DFT results

A nitrogen atom occupying an oxygen lattice site in ZrSnO3 in P21/c was studied in the study of a defect in DD-RSH-CAM (in r2SCAN+rVV10's lattice), where its acceptor charge transition level (CTL) of the defect above E_V in DD-RSH-CAM equals 0.40 eV and its deepest defect level from the nearest band edge (DD-RSH-CAM) equals 0.40 eV.